First-principles data

At the r2SCAN+rVV10 level, the (-111) surface of monoclinic HfO2, bare at first, then loaded with 0.8 HCl per nm² (periodic surface cell, 1.31 nm² in area) shows a mean Bader charge before the modification (surface O bonded to 1 H of the added atoms) of -1.25 e, a mean Bader charge after the modification (surface O bonded to 1 H of the added atoms) of -1.30 e, a mean length of the intact back bonds to Hf before the modification (surface O bonded to 1 H of the added atoms) of 1.968 Å and a mean length of the intact back bonds to Hf after the modification (surface O bonded to 1 H of the added atoms) of 2.159 Å. At the HSE06 on r2SCAN geometries level, an O atom (bonded to 4 Zn; 3.52 Å from the defect) at an O vacancy holding two H (charge 0; as two H on metals; the missing O was bonded to 1 In and 3 Zn; nearest metals Zn at 1.9 Å, In at 2.0 Å, Zn at 2.1 Å, Zn at 2.9 Å and Zn at 3.1 Å) in a-InGaZnO4 (low density, 4.75 g/cc) (remark: such values missed their lab check; a learned potential made the glass) shows a quadrupole coupling C_Q of ¹⁷O of -3.22 MHz. According to r²SCAN, SrCa2In2Ge (space group Cmcm) (r2SCAN-relaxed structure, a < b < c) has a ballistic conductance per area (across the (001) plane) of 0.109 ×10¹⁵ S/m², a ballistic conductance per area (across the (100) plane) of 0.380 ×10¹⁵ S/m², a ballistic conductance per area (across the (010) plane) of 0.0963 ×10¹⁵ S/m², a ballistic conductance per area (across the (110) plane) of 0.357 ×10¹⁵ S/m², a ballistic conductance per area (across the (101) plane) of 0.361 ×10¹⁵ S/m² and a ballistic conductance per area (across the (011) plane) of 0.115 ×10¹⁵ S/m². At the binary-encounter-Bethe (BEB) theory on Hartree-Fock orbitals with an ωB97M-V threshold level, gaseous MoCl4(NEtMe) (name: tetrachloro(ethylmethylamido)molybdenum) (remark: not checked against measurements; its ionization threshold is unsure; Hartree-Fock's electronic state may differ from DFT's) shows a total electron-impact ionization cross section at 70 eV of 25.7 Å², a total electron-impact ionization cross section at 100 eV of 25.0 Å², a total electron-impact ionization cross section at 200 eV of 19.8 Å², a total electron-impact ionization cross section at 500 eV of 11.6 Å² and a total electron-impact ionization cross section at 1000 eV of 6.99 Å². At the ωB97M(2)//PBE0-D3(BJ) level, the gas-phase reaction Ti(OMe)4(thf) → Ti(OMe)4 + THF (thf: tetrahydrofuran) (remark: not checked against measurements) shows a bond dissociation enthalpy at 298 K of 46.2 kJ/mol. According to RPBE, Li_Sc in L12 scandium trialuminide (space group Pm-3m) (remark: not checked against measurements) has a relaxation volume of -2.6 Å³, a slope of the formation energy with tensile biaxial strain in the (001) plane of 21 meV/% and a slope of the formation energy with tensile strain under uniaxial stress along [100] of 9 meV/%. At the transition-state theory on optB88-vdW//r2SCAN+rVV10 level, the reaction TaCl5 → TaCl4* + Cl* at a full inhibitor layer of butanethiol (bound by BuSH → C4H9S* + ½ H2; 5.9 per nm²), less one molecule per cell, on bare Mo(110) slab (in-plane cell area 1.54 nm², pressure of the gas 10 Pa) (remark: not checked against measurements; from a constrained structure, not a true saddle; its electronic state is in doubt; the adsorbed precursor is ionized, so this holds only at about one per cell; the top may be a constrained point on the way into the layer; with estimated vibrations) shows a log10 of the rate constant of the reaction from the adsorbed state in s⁻¹ (400 °C) of 7.1. According to harmonic transition-state theory on rev-vdW-DF2, the reaction CH2CCC* → CH2C* + C2* on Ru(10-15) (remark: this method missed its lab check on barriers) has a log10 of the forward rate constant in s⁻¹ (200 °C) of 4.3, a log10 of the forward rate constant in s⁻¹ (300 °C) of 5.8, a log10 of the forward rate constant in s⁻¹ (400 °C) of 6.9 and a log10 of the backward rate constant in s⁻¹ (300 °C, per site at unit coverages) of -2.6. At the GGA-PBEsol level, a B1-SrO/B1-BaO (110) superlattice (2 and 1 cation planes in turn, stress-free, space group Immm) (remark: not checked against measurements) shows a lowest zone-center optical phonon (24-atom cell, no LO-TO splitting) of 50 cm-1 and a highest zone-center optical phonon (24-atom cell, no LO-TO splitting) of 436 cm-1. According to RPBE//rev-vdW-DF2, loss of one H atom from adsorbed CH2CC to the surface, forming CHCC* and H*, on Si-terminated MoSi2(112) in the tetragonal phase (remark: not checked against measurements) has a reaction energy (each species adsorbed separately) of -0.42 eV. According to binary-encounter-Bethe (BEB) theory on Hartree-Fock orbitals with an ωB97M-V threshold, gaseous SnMe3(OH) (name: hydroxotrimethyltin) (remark: not checked against measurements) has an electron-impact ionization rate coefficient (Maxwellian electrons, kT = 2 eV) of 2.8e-16 m³/s, an electron-impact ionization rate coefficient (Maxwellian electrons, kT = 3 eV) of 2.5e-15 m³/s, an electron-impact ionization rate coefficient (Maxwellian electrons, kT = 5 eV) of 1.7e-14 m³/s and an electron-impact ionization rate coefficient (Maxwellian electrons, kT = 10 eV) of 9.5e-14 m³/s. According to PBE0-D3(BJ), gaseous AsCl2(NiPr2) has a dipole moment of 3.83 D, a HOMO energy of -6.92 eV, a theoretical HOMO-LUMO gap of 5.68 eV, a zero-point energy of 519.6 kJ/mol, a standard entropy at 298 K of 495 J/(mol K) and a harmonic wavenumber of the strongest infrared band of 3122 cm-1.